Calculated properties

We ran DFT (r2SCAN) on the (0001) surface of Si (P63/mmc) (hexagonal-diamond structure, 19.0 Å slab, cut between atomic planes 2.37 Å apart, reconstructed in a cell of 3.83 × 6.63 Å, for the Si atom 1.30 Å below the outermost atom) (remark: may depend on the slab's thickness) and found that its net Bader charge is 0.00 e and its closest Si–Si separation is 2.312 Å.